Simulation summary

We ran r2SCAN+rVV10 on Tl2NpBr8 (C2/m) and found that its formation enthalpy is -1.03 eV/atom. We ran r2SCAN+rVV10 on titanium diselenide (R-3m) and found that its formation enthalpy is -1.27 eV/atom. When Sr2LaF7 (P3m1) is calculated with DFT-r2SCAN, the formation enthalpy is -4.30 eV/atom. When the Hf-Fe-Co compound Hf2Fe3Co (R-3m) is calculated with DFT-r2SCAN, the formation enthalpy is -0.26 eV/atom. When the francium potassium americium chloride Fr2KAmCl6 (Fm-3m) is calculated with r2SCAN+rVV10, the formation enthalpy is -2.37 eV/atom. We ran DFT-r2SCAN on the Ag-Au-Zn compound AgAu5Zn4 (P4/mmm) and found that its formation enthalpy is -0.20 eV/atom. When Rb2SiTeSeS (C2/m) is calculated with r2SCAN+rVV10, the formation enthalpy is -1.08 eV/atom. We ran DFT-r2SCAN on the Ba-Sr-Ca compound BaSrCa5 (C2/c) and found that its formation enthalpy is 0.06 eV/atom. When the iron tantalum selenide FeTa2Se6 (C2/m) is calculated with r2SCAN+rVV10, the formation enthalpy is -0.71 eV/atom. When the Sr-Cu compound SrCu5 (F-43m) is calculated with DFT-r2SCAN, the formation enthalpy is 0.09 eV/atom. We ran r2SCAN+rVV10 on C32H28CuN4O8 (P-1) and found that its formation enthalpy is -0.21 eV/atom. We ran DFT-r2SCAN on Rb2Pt(CO3)2 (C2/m) and found that its formation enthalpy is -1.51 eV/atom. We ran DFT-r2SCAN on the La-Mg-In compound La4MgIn (C2/m) and found that its formation enthalpy is -0.26 eV/atom. We ran DFT-r2SCAN on NbMnRh2 (Pmmn) and found that its formation enthalpy is -0.47 eV/atom. We ran r2SCAN+U+rVV10 on C7H10CoN2O11 (P-1) and found that its formation enthalpy is -0.68 eV/atom. When the rubidium uranium chloride Rb3UCl7 (Cm) is calculated with r2SCAN+U, the formation enthalpy is -2.20 eV/atom. When the Ta-Cr-Fe compound Ta4CrFe3 (P4/mmm) is calculated with DFT-r2SCAN, the formation enthalpy is -0.02 eV/atom. When Ti2Mn2Rh2GaAl (P-4m2) is calculated with DFT-r2SCAN, the formation enthalpy is -0.63 eV/atom. We ran DFT-r2SCAN on CrAu14In (Amm2) and found that its formation enthalpy is -0.04 eV/atom. When Ag3PaCl8 (C222) is calculated with r2SCAN+rVV10, the formation enthalpy is -1.37 eV/atom. Measurements on LaPd (Cmcm) find a formation enthalpy of -150 kJ/mol (298 K, high temperature calorimetry). When the La-Pd compound LaPd (Pnma) is calculated with DFT-r2SCAN, the formation enthalpy is -0.84 eV/atom. We ran DFT-r2SCAN on the La-Mg-Ni compound LaMg2Ni (Cmcm) and found that its formation enthalpy is -0.21 eV/atom. When the cerium silver chloride CeAg3Cl8 (R-3m) is calculated with r2SCAN+rVV10, the formation enthalpy is -1.30 eV/atom. We ran DFT-r2SCAN on the lithium europium yttrium selenide LiEuYSe3 (C2/m) and found that its formation enthalpy is -2.07 eV/atom. We ran DFT-r2SCAN on the barium nickel arsenide BaNi3As2 (C2/m) and found that its formation enthalpy is -0.58 eV/atom. When SrMg5Pt2 (Immm) is calculated with DFT-r2SCAN, the formation enthalpy is -0.62 eV/atom. We ran DFT-r2SCAN on LaMg3Pd2 (P6/mmm) and found that its formation enthalpy is -0.58 eV/atom. We ran DFT-r2SCAN on the barium hafnium phosphide BaHfP2 (R-3m) and found that its formation enthalpy is -1.32 eV/atom. When Cu3SeI (P1) is calculated with r2SCAN+rVV10, the formation enthalpy is -0.12 eV/atom. When the calcium tin iodide CaSn2I6 (R-3m) is calculated with r2SCAN+rVV10, the formation enthalpy is -0.96 eV/atom. We ran DFT-r2SCAN on Sc2Mg2Ag2AuIn (P-4m2) and found that its formation enthalpy is -0.45 eV/atom. We ran DFT-r2SCAN on the niobium iron silicide Nb2Fe3Si (P63/mmc) and found that its formation enthalpy is -0.35 eV/atom.